With r2SCAN, we obtain for ZrCrSi (zirconium chromium silicide) (Pnma, No. 62) (spin-unpolarized) a ΔE$_{f}$ of -0.54 eV per atom.
With HSEsol, we obtain for Al$_{32}$Ge$_{16}$Te$_{15}$S (P-4, No. 81) a ΔE$_{f}$ of -0.27 eV per atom.
With r2SCAN+rVV10, we obtain for Hg$_{4}$SeS$_{3}$ (P-43m, No. 215) a ΔE$_{f}$ of -0.20 eV per atom.
Calculations on the Ca-Ga compound Ca$_{3}$Ga$_{4}$ (Immm, No. 71) with r2SCAN yield a ΔE$_{f}$ of -0.55 eV per atom.
With r2SCAN+rVV10, we obtain for Rb2HgPdBr6 (I4/mmm) a ΔE$_{f}$ of -1.09 eV per atom.
With r2SCAN, we obtain for Sr6CaHf(BO4)(BO3)5 (P1) (no spin) a ΔE$_{f}$ of -3.01 eV per atom.
Calculations on TaMnSi (tantalum manganese silicide) (Ima2, No. 46) (spin-unpolarized) with r2SCAN yield a ΔE$_{f}$ of -0.44 eV per atom.
Calculations on MgIn2Te4 (I-4) with HSE06+D3 yield a ΔE$_{f}$ of -0.55 eV per atom.